Calculated properties

| crystal | system | method | remark | log₁₀(r(TiN(100))/r(SiO2)), T = 150 °C | log₁₀(r(TiN(100))/r(SiO2)), T = 250 °C |
|---|---|---|---|---|---|
| uncovered TiN(100) compared with amorphous SiO2 having an OH density of 4.1 nm⁻² | initial uptake of HfCl4 after the inhibitor (dimethylamino)trimethylsilane (100 Pa; a full layer wherever it stays), precursor at 10 Pa | transition-state theory on r²SCAN+rVV10 (no better than guessing on published processes) | this method missed its lab check on sticking probabilities; first steps on ideal surfaces, not a film's selectivity; one patch of a glass that a learned potential made; the slab has a lower form; this approach missed its lab check on selectivity; uptake on SiO2 may be too high; uptake on TiN(100) may be too high | 13.7 | 12.0 |